TiGe2TaO6 (Fm-3m) | DFT-PBEsol | a 7.833 Å | mass density 6.498 g/cm³ | mean distance to the closest neighbouring atom 2.111 Å | shortest Ta nearest-neighbour distance 1.973 Å | first-shell Ta bond distance (max.) 1.973 Å
2H delafossite copper gallium oxide, -1.5% isotropic strain within the (0001) plane | DFT-PBE | a 2.976 Å | lattice parameter c 11.64 Å | mass density 6.147 g/cm³ | mean distance to the closest neighbouring atom 1.908 Å | shortest Cu nearest-neighbour distance 1.875 Å | first-shell Cu bond distance (max.) 1.875 Å [measured: unstrained CuGaO2 (R-3m): density = 6.034 g/cm³ (X-ray)]
GaInAg2Te4 (#42), uniaxial [010] strain of +1.2% | DFT (LDA) | a 8.775 Å | lattice parameter b 8.910 Å | lattice parameter c 12.52 Å | mass density 6.178 g/cm³ | mean distance to the closest neighbouring atom 2.671 Å | shortest In nearest-neighbour distance 2.811 Å
NbHf2VC4 (#47), -1% isotropic strain within the (001) plane | DFT-r2SCAN | a 3.150 Å | lattice parameter b 4.434 Å | lattice parameter c 6.387 Å | mass density 10.22 g/cm³ | mean distance to the closest neighbouring atom 2.214 Å | shortest V nearest-neighbour distance 2.210 Å
ScSbSe2Te (#160), uniaxial [1-100] strain of +2.25% | PBE+D3(BJ) | a 4.045 Å | lattice parameter c 28.44 Å | mass density 5.671 g/cm³ | mean distance to the closest neighbouring atom 2.790 Å | shortest Te nearest-neighbour distance 2.840 Å | first-shell Te bond distance (max.) 2.852 Å
SnGeSi2O8 (#143), at 6 GPa | DFT-r2SCAN | a 4.930 Å | lattice parameter c 9.147 Å | mass density 3.239 g/cm³ | mean distance to the closest neighbouring atom 1.662 Å | shortest Sn nearest-neighbour distance 1.885 Å | first-shell Sn bond distance (max.) 1.926 Å
In (indium) (#191) | DFT-PBEsol | a 3.171 Å | lattice parameter c 3.020 Å | mass density 7.250 g/cm³ | mean distance to the closest neighbouring atom 3.020 Å [measured: In (distorted ccp, I4/mmm): density = 7.31 g/cm³]
tetragonal zircon bismuth orthovanadate (#141), -1.2% isotropic strain within the (001) plane | DFT-PBE | a 7.305 Å | lattice parameter c 6.528 Å | mass density 6.176 g/cm³ | mean distance to the closest neighbouring atom 1.836 Å | shortest Bi nearest-neighbour distance 2.383 Å | first-shell Bi bond distance (max.) 2.537 Å [measured: unstrained BiVO4 (dreyerite, I41/amd): density = 6.25 g/cm³ (X-ray); unstrained BiVO4 (zircon, I41/amd): a = 7.3, c = 6.457 Å]
WCrGe2Si2 (Amm2), +2% biaxial strain in the (100) plane | DFT-PBE | a 4.537 Å | lattice parameter b 4.665 Å | lattice parameter c 8.120 Å | mass density 8.450 g/cm³ | mean distance to the closest neighbouring atom 2.598 Å | shortest W nearest-neighbour distance 2.593 Å
Zn2SSe (#156) | DFT-PBEsol | a 3.885 Å | lattice parameter c 19.09 Å | mass density 4.827 g/cm³ | mean distance to the closest neighbouring atom 2.363 Å | shortest S nearest-neighbour distance 2.316 Å | first-shell S bond distance (max.) 2.358 Å
TiTa2Nb2N5 (C2/m), -1% biaxial strain in the (001) plane | DFT-PBE | a 9.774 Å | lattice parameter b 4.309 Å | lattice parameter c 6.916 Å | mass density 10.54 g/cm³ | mean distance to the closest neighbouring atom 2.135 Å | shortest N nearest-neighbour distance 2.102 Å
Bi3GaIn2 (#21), +0.8% isotropic strain within the (100) plane | DFT-PBEsol | a 6.805 Å | lattice parameter b 20.74 Å | lattice parameter c 4.810 Å | mass density 9.064 g/cm³ | mean distance to the closest neighbouring atom 3.051 Å | shortest In nearest-neighbour distance 3.058 Å